DFT results

DFT (r2SCAN) run on cubic ordered In₀.₂₅Al₀.₇₅P (space group P4̄3m, No. 215), Pb_Al, an ordered alloy (remark: this charge state isn't settled) finished: minimum Pb–P interatomic distance in charge state 0 = 2.68 Å, off-centre displacement of the Pb atom at charge 0 = 0.00 Å, minimum Pb–P interatomic distance in charge state -1 = 2.74 Å, off-centre displacement of the Pb atom at charge -1 = 0.17 Å